Computed values

With HISS, we obtain for AuRhMg2 (space group Fm-3m, no. 225) an electronic DOS in a window of about ±0.4 eV centered on the Fermi energy of 0.311 states/eV per atom. With DFT-HSE06, we obtain for a neutral vacancy on the gallium sublattice in GaRh2Ta (space group P4/mmm, no. 123) (32 atoms per supercell) an electronic DOS in a window of about ±0.4 eV centered on the Fermi energy of 0.457 states/eV per atom. With r²SCAN+SOC, we obtain for a neutral vacancy on the molybdenum sublattice (site 2 of 5) in Mo5NbTaP7 (space group P3m1, no. 156) (42 atoms per supercell) an electronic DOS in a window of about ±0.4 eV centered on the Fermi energy of 0.397 states/eV per atom. With WC, we obtain for a neutral nitrogen interstitial in ordered PdGa0.25Al0.75 (space group R3, no. 146) (32 atoms per supercell) an electronic DOS in a window of about ±0.4 eV centered on the Fermi energy of 0.237 states/eV per atom. With HISS, we obtain for a neutral vacancy on the antimony sublattice (site 4 of 6) in In7AsSb6 (space group R3m, no. 160) (42 atoms per supercell) an electronic DOS in a window of about ±0.4 eV centered on the Fermi energy of 0.081 states/eV per atom. With DFT-HSE06, we obtain for HfNb2V3N6 (space group P3m1) an electronic DOS in a window of about ±0.4 eV centered on the Fermi energy of 0.207 states/eV per atom. With DFT-HSE06, we obtain for ordered In0.5Ga1.5NAs (space group Pm, no. 6) an electronic DOS in a window of about ±0.4 eV centered on the Fermi energy of 0.065 states/eV per atom. With HISS, we obtain for a neutral arsenic antisite on the yttrium site in ZrYAs (space group I4/mmm, no. 139) (30 atoms per supercell) an electronic DOS in a window of about ±0.4 eV centered on the Fermi energy of 0.625 states/eV per atom. With mBEEF, we obtain for a zinc atom occupying a copper lattice site (site 3 of 3) in AlCu5Pt6 (space group C2/m, no. 12) (1-in-15 replacement) an electronic DOS in a window of about ±0.4 eV centered on the Fermi energy of 0.559 states/eV per atom. Calculations on a neutral vacancy on the gold sublattice (10-fold site) in Sn3Au8Ca3 (space group P-1, no. 2) (28 atoms per supercell) with DFT-HSE06 yield an electronic DOS in a window of about ±0.4 eV centered on the Fermi energy of 0.324 states/eV per atom. With HSE06+D3(BJ), we obtain for TaHfSSe3 (space group P3m1, no. 156) an electronic DOS in a window of about ±0.4 eV centered on the Fermi energy of 0.287 states/eV per atom. With DFT-HSE06, we obtain for TlCu4S3 (space group P4/mmm, no. 123) an electronic DOS in a window of about ±0.4 eV centered on the Fermi energy of 0.351 states/eV per atom. With DFT-PBEsol, we obtain for SnCuPd2 (space group Pmmm, no. 47) an electronic DOS in a window of about ±0.4 eV centered on the Fermi energy of 0.455 states/eV per atom. With DFT-r2SCAN, we obtain for NbNiB (space group P-62m) (remark: doubtful: the average over energy may be far from the value at the Fermi level itself, and can even change the other way) an electronic DOS in a window of about ±0.4 eV centered on the Fermi energy of 0.538 states/eV per atom. With DFT-PBEsol, we obtain for NiPt2Co3Si3 (space group P3m1, no. 156) an electronic DOS in a window of about ±0.4 eV centered on the Fermi energy of 0.776 states/eV per atom. Calculations on Re substituting for Mn in MnAgIn2Te4 (space group I-42m) (1 in 4) with DFT (LDA) yield an electronic DOS in a window of about ±0.4 eV centered on the Fermi energy of 0.363 states/eV per atom, a spin polarisation in the vicinity of the Fermi level of -22.28 %, a total spin magnetic moment of the cell of 14.03 μ_B and a maximum atom-resolved spin moment of 4.059 μ_B. Calculations on a neutral manganese antisite on the aluminum site in AlMnSc (space group Imma, no. 74) (36 atoms per supercell) with DFT-r2SCAN yield an electronic DOS in a window of about ±0.4 eV centered on the Fermi energy of 0.942 states/eV per atom, a spin polarisation in the vicinity of the Fermi level of -41.14 %, a total spin magnetic moment of the cell of 32.67 μ_B and a maximum atom-resolved spin moment of 3.138 μ_B. With DFT-HSE06, we obtain for Ge substituting for In in Cu2InBi2Se2O4 (space group I4/mmm) (1 in 4) an electronic DOS in a window of about ±0.4 eV centered on the Fermi energy of 0.174 states/eV per atom. Calculations on a neutral vacancy on the carbon sublattice in Sc4CNO2 (space group I4/mmm, no. 139) (40 atoms per supercell) with r²SCAN-L yield an electronic DOS in a window of about ±0.4 eV centered on the Fermi energy of 0.230 states/eV per atom. With BLYP, we obtain for ZrHf3C3N (space group Cm, no. 8) an electronic DOS in a window of about ±0.4 eV centered on the Fermi energy of 0.169 states/eV per atom. With DFT-HSE06, we obtain for a neutral Mo vacancy (6-fold site) in Mo9NiSi6 (space group C2) (32-atom cell) an electronic DOS in a window of about ±0.4 eV centered on the Fermi energy of 0.387 states/eV per atom. Calculations on a neutral lanthanum antisite on the tin site in SnLa2Ge2 (space group P4/mbm, no. 127) (30 atoms per supercell) with r²SCAN+D3(BJ)-ATM yield an electronic DOS in a window of about ±0.4 eV centered on the Fermi energy of 0.497 states/eV per atom. Calculations on a lanthanum atom occupying an yttrium lattice site in In2ZnY (space group P4/mmm, no. 123) (1-in-8 replacement) with DFT-HSE06 yield an electronic DOS in a window of about ±0.4 eV centered on the Fermi energy of 0.309 states/eV per atom. With DFT-PBEsol, we obtain for a lithium atom occupying a nickel lattice site in Ga6Ni2Co (space group P-3m1, no. 164) (1-in-8 replacement) an electronic DOS in a window of about ±0.4 eV centered on the Fermi energy of 0.512 states/eV per atom. Calculations on a lead atom occupying a gallium lattice site in Ga3Mg6Ba2 (space group P31m, no. 157) (1-in-9 replacement) with DFT-r2SCAN yield an electronic DOS in a window of about ±0.4 eV centered on the Fermi energy of 0.599 states/eV per atom. With DFT-HSE06, we obtain for As substituting for N in Ti3GeN2 (space group P63/mmc) (1 in 16) an electronic DOS in a window of about ±0.4 eV centered on the Fermi energy of 0.349 states/eV per atom. Calculations on a strontium atom occupying an yttrium lattice site (site 1 of 2) in Y6PAs5 (space group C2/m, no. 12) (1-in-18 replacement) with DFT-HSE06 yield an electronic DOS in a window of about ±0.4 eV centered on the Fermi energy of 0.113 states/eV per atom. With HISS, we obtain for Ba2DySbO6 (space group Fm-3m) an electronic DOS in a window of about ±0.4 eV centered on the Fermi energy of 0.409 states/eV per atom, a spin polarisation in the vicinity of the Fermi level of -100 % and a maximum atom-resolved spin moment of 4.924 μ_B. With DFT-HSE06, we obtain for a chlorine atom occupying a phosphorus lattice site in Y6SbP2Se3 (space group P-1, no. 2) (1-in-6 replacement) an electronic DOS in a window of about ±0.4 eV centered on the Fermi energy of 0.295 states/eV per atom. Calculations on P substituting for O in La2O (space group P4/mmm) (1 in 8) with DFT-HSE06 yield an electronic DOS in a window of about ±0.4 eV centered on the Fermi energy of 0.716 states/eV per atom. With rev-vdW-DF2, we obtain for neutral interstitial lanthanum in Sn6Ta6La (space group P6/mmm, no. 191) (26 atoms per supercell) an electronic DOS in a window of about ±0.4 eV centered on the Fermi energy of 0.453 states/eV per atom. With rVV10, we obtain for PdNiZn5 (space group P4/mmm) an electronic DOS in a window of about ±0.4 eV centered on the Fermi energy of 0.353 states/eV per atom.